Calculated properties

Task: estimate the GGA-PBEsol result for Ga substituting for Ni (site 3 of 3) in Ni3TeO6 [R3] (1 in 12) (remark: doubtful: the moment doesn't fit the electron count, so bands are partly filled on this k-mesh).
Answer: cell spin magnetic moment 5.476 Bohr magnetons and largest local spin magnetic moment μ_spin 1.424 Bohr magnetons

Task: estimate the LDA result for cubic MnFe₃ [No. 221] (remark: doubtful).
Answer: bulk modulus B 343 GPa

Q: What does PBE+D3(BJ) give for a sheet of InSbSTe2 [R3m] (1 layer) (remark: doubtful)?
A: The valence band maximum below the vacuum level is 5.66 eV.

Task: estimate the HSE06@PBE result for Y₂Si₃N₄O₃ melilite(100) (3.8 Å thin film).
Answer: valence band maximum below the vacuum level 5.97 eV